First-principles data

MoWAg2CuAl3 [P4mm], 1/1 SL by HSE (remark: doubtful: the average over energy may be far from the value at the Fermi level itself, and can even change the other way) -> N(E) within ~0.4 eV of E_F 0.397 states/eV per atom
ScSF [P4/nmm] by r²SCAN -> CBM effective mass 0.50 m₀
Cd2In2BiSbSe2 [Pm], 1/1 SL by r²SCAN -> average volume per atom 33.0 Å³ per atom
HfTiFe3As2 [R3m], 1/1 SL by MACE-MPA-0+D3(BJ) (machine-learned potential) -> Voigt–Reuss–Hill shear modulus 84.48 GPa, aggregate Young's modulus Y (VRH) 225.6 GPa, C11 366.6 GPa, C12 192.1 GPa, C13 169.2 GPa, C33 284.3 GPa